Simulation summary

| formula | symmetry | theory | cell length a [Å] | crystal density [g cm⁻³] | mean NN distance [Å] |
|---|---|---|---|---|---|
| Sn3SiGe4 | P-43m | GGA-PBEsol | 5.970 | 5.267 | 2.519 |